Simulation summary

LAK gives SrGe2O5 (space group P-1, no. 2) (remark: doubtful: it includes the strain energy of another functional's geometry) a formation enthalpy of -2.3 eV atom⁻¹. PBE+D3(BJ) predicts that Na4SrTe2F2 (space group P4/mmm, no. 123) has a formation enthalpy of -1.6 eV atom⁻¹. RPBE gives Heusler Ni2ZnGe a formation enthalpy of -0.2 eV atom⁻¹. PET-MAD-S 1.6 (machine-learned potential) gives ScAl2BP4 (space group P3m1, no. 156) a formation enthalpy of -0.5 eV atom⁻¹. r2SCAN+rVV10 predicts that Pb2HgSeTe2 (space group I4mm, no. 107) (remark: doubtful: it includes the strain energy of another functional's geometry) has a formation enthalpy of -0.4 eV atom⁻¹. optB88-vdW predicts that MgZnO2 (space group P3m1, no. 156) (P3m1 chemical order, 17% hetero-pairs) has a formation enthalpy of -2.4 eV atom⁻¹. PBE predicts that BaCaTi2O6 (space group Fm-3m) has a formation enthalpy of -3.1 eV atom⁻¹. PET-OMAD-S (machine-learned potential) predicts that Ta2MoVC4 (space group R-3m, no. 166) has a formation enthalpy of -0.4 eV atom⁻¹. PBEsol gives In2FeAlO6 (space group C2/m) a formation enthalpy of -1.5 eV atom⁻¹. PBEsol gives InCuO (space group C2/m, no. 12) a formation enthalpy of -0.4 eV atom⁻¹. SevenNet-0 (machine-learned potential) gives Mg3O2S (space group P-3m1, no. 164) a formation enthalpy of -2.1 eV atom⁻¹. revTPSS gives MgSnSeTe (space group Ima2) (remark: doubtful: it includes the strain energy of another functional's geometry) a formation enthalpy of -0.6 eV atom⁻¹. PBEsol predicts that AgCu (space group P4/mmm) has a formation enthalpy of 0.1 eV atom⁻¹. PBE+D3 predicts that Al2O3 (aluminium oxide) (space group Pna21, no. 33) (remark: doubtful: it includes the strain energy of another functional's geometry) has a formation enthalpy of -3.1 eV atom⁻¹. Experiment gives it a formation enthalpy of -3.44 eV/atom (κ, 298 K). r²SCAN gives Ga5P3As2 (space group R3m, no. 160) a formation enthalpy of -0.5 eV atom⁻¹. PBE gives AuSnTeSe (space group R3m, no. 160) a formation enthalpy of -0.1 eV atom⁻¹. r²SCAN predicts that WMoN2 (space group R3, no. 146) (remark: doubtful: it includes the strain energy of another functional's geometry) has a formation enthalpy of -0.4 eV atom⁻¹. r2SCAN+D3(BJ) predicts that GeSc2Te4 (space group R-3m, no. 166) has a formation enthalpy of -0.4 eV atom⁻¹. WC predicts that AuPdIn8 (space group C222, no. 21) (remark: doubtful: it includes the strain energy of another functional's geometry) has a formation enthalpy of -0.2 eV atom⁻¹. PBE predicts that InLi3O2 (space group Cmme, no. 67) (remark: doubtful: it includes the strain energy of another functional's geometry) has a formation enthalpy of -1.3 eV atom⁻¹. PBE predicts that Rb2As3 (space group Fmmm, no. 69) has a formation enthalpy of -0.4 eV atom⁻¹. PBE gives Ru2IrAg (space group C2/m, no. 12) (remark: doubtful: it includes the strain energy of another functional's geometry) a formation enthalpy of 0.4 eV atom⁻¹. PBE+D3(BJ) gives Ge2S3Se (space group P3m1, no. 156) a formation enthalpy of -0.3 eV atom⁻¹. SevenNet-0 (machine-learned potential) gives In2HfTiSi2 (space group P-3m1) a formation enthalpy of 0.0 eV atom⁻¹.